SbB3N4 in Pmm2, #25 by GFN1-xTB (tight binding) => V/N 13.4 A^3/atom
ordered HgS0.6Se0.4 in R-3m, #166 by PBEsol => ρ 9.759 g/cm^3, mean nearest-neighbour distance 2.758 Å, lattice parameter along the a axis 3.916 Å, cell length c 48.32 Å, mean bond length between the Hg site and its 6 nearest neighbours 2.777 Å
Ir3Ru3MoTi in P4mm, #99 by r2SCAN => formation energy from the elements -0.36 eV per atom
ZrO2 in P42/nmc by rSCAN => calculated E_g (direct) 4.694 eV [experimental value: ZrO2 (tetragonal, P42/nmc): smallest direct gap = 5.87 eV (film, nanostructure, 5 nm layers in Al2O3 nanolaminate, Al2O3 absorption subtracted, optical transmission and reflection)]
Li5AlN2Te in P4/mmm by LDA => lowest optical phonon frequency at Γ (imaginary shown as negative) 106.1 cm-1
Ni3PdGe4 in Pm, #6, under biaxial strain of -2.4% in the (010) plane, other dimensions fixed by PBEsol => density of states within about 0.2 eV of the Fermi energy 0.268 states/eV per atom, energy difference ΔE with respect to the unstrained lattice 18.15 meV atom⁻¹, average in-plane stress (tensile positive) -8.822 GPa
SnGeSi in P3m1, #156, ε_[11-20] = -1%, uniaxial by GFN1-xTB (tight binding) => V/N 26.1 A^3/atom
MoNbN2 in P-6, #174 by SevenNet-l3i5 (machine-learned potential) (remark: without LO-TO splitting) => highest optical phonon frequency at Γ 657 cm-1